At the anisotropic Eliashberg theory in PBEsol, with spin-orbit coupling level, the Ti-Ta-Nb compound TiTa2Nb2 [C2/m] shows a superconducting temperature by anisotropic Eliashberg theory, with spin-orbit coupling of 17.4 K.

At the anisotropic Eliashberg theory in PBEsol, with spin-orbit coupling level, AuSb2 (gold diantimonide) [Pa-3] shows a superconducting temperature by anisotropic Eliashberg theory, with spin-orbit coupling of 0.4 K.